Calculated properties

Q: What does ωB97M-V/SMD//B3LYP-D4 give for the intermediate in the aqueous cleavage of the Si-O bond of SiH3-OH by HF with H3O⁺ (3 further explicit waters, etchant at 1 mol/L, its parts already together, associative path; at this point: adduct)?
A: The Si-O Wiberg bond order (bond to the leaving group) is 0.25, the intrinsic atomic orbital charge on the central Si is 1.07 e, the intrinsic atomic orbital charge on the leaving O is -0.74 e and the Si-F Wiberg bond order (new bond) is 0.51.

Task: estimate the ωB97M-V/SMD//B3LYP-D4 result for the second transition state in the aqueous cleavage of the Si-O bond of Si(OSiH3)3-OH (a cluster model of SiO2) by OH⁻ (3 further explicit waters, etchant at 1 mol/L, associative path; at this point: Si-O breaks and 2 H transfers).
Answer: Si-O Wiberg bond order (bond to the leaving group) 0.29, intrinsic atomic orbital charge on the central Si 1.87 e and intrinsic atomic orbital charge on the leaving O -0.76 e

Task: estimate the ωB97M-V/SMD//B3LYP-D4 result for the second transition state in the aqueous cleavage of the Si-O bond of SiH(OH)2-OSiH3 (a cluster model of hydrogen silsesquioxane) by water (3 further explicit waters, in pure water, associative path; at this point: Si-O breaks and H transfer).
Answer: Si-O Wiberg bond order (bond to the leaving group) 0.41, intrinsic atomic orbital charge on the central Si 1.64 e and intrinsic atomic orbital charge on the leaving O -0.92 e

Q: What does ωB97M-V/SMD//B3LYP-D4 give for the fourth transition state in the aqueous cleavage of the Si-O bond of Si(OH)2-O in the ring Si(OH)2O(Si(OH)2O)3 (a cluster model of SiO2) by HF2⁻ (3 further explicit waters, etchant at 1 mol/L, associative path; at this point: Si-O breaks)?
A: The Si-O Wiberg bond order (bond to the leaving group) is 0.23, the intrinsic atomic orbital charge on the central Si is 1.96 e and the intrinsic atomic orbital charge on the leaving O is -0.88 e.

Q: What does ωB97M-V/SMD//B3LYP-D4 give for the first transition state in the aqueous cleavage of the Si-O bond of SiF3-OSi(OH)3 (a cluster model of SiO2) by OH⁻ with N(CH3)4⁺ (3 further explicit waters, etchant at 1 mol/L, its parts already together, associative path; at this point: Si-O forms and H transfer)?
A: The Si-O Wiberg bond order (bond to the leaving group) is 0.79, the intrinsic atomic orbital charge on the central Si is 2.07 e, the intrinsic atomic orbital charge on the leaving O is -1.02 e and the Si-O Wiberg bond order (forming bond) is 0.22.

Q: What does ωB97M-V/SMD//B3LYP-D4 give for the second transition state in the aqueous cleavage of the Si-O bond of SiF3-OSiH3 (a cluster model of SiO2) by OH⁻ with N(CH3)4⁺ (3 further explicit waters, etchant at 1 mol/L, its parts already together, associative path; at this point: Si-O forms)?
A: The Si-O Wiberg bond order (bond to the leaving group) is 0.62, the intrinsic atomic orbital charge on the central Si is 1.98 e, the intrinsic atomic orbital charge on the leaving O is -1.03 e and the Si-O Wiberg bond order (forming bond) is 0.04.

Q: What does ωB97M-V/SMD//B3LYP-D4 give for the first transition state in the aqueous cleavage of the Si-O bond of Si(OSiH3)2(CH3)-OSiH3 (a cluster model of a low-k organosilicate) by F⁻ (3 further explicit waters, etchant at 1 mol/L, associative path; at this point: Si-F forms)?
A: The Si-O Wiberg bond order (bond to the leaving group) is 0.62, the intrinsic atomic orbital charge on the central Si is 1.79 e, the intrinsic atomic orbital charge on the leaving O is -1.03 e and the Si-F Wiberg bond order (forming bond) is 0.19.

Q: What does ωB97M-V/SMD//B3LYP-D4 give for the third intermediate in the aqueous cleavage of the Si-O bond of SiF3-OGe(OH)3 (a cluster model of SiGe's oxide) by HF with H3O⁺ (3 further explicit waters, etchant at 1 mol/L, its parts already together, associative path; at this point: adduct)?
A: The Si-O Wiberg bond order (bond to the leaving group) is 0.40, the intrinsic atomic orbital charge on the central Si is 2.01 e and the intrinsic atomic orbital charge on the leaving O is -0.79 e.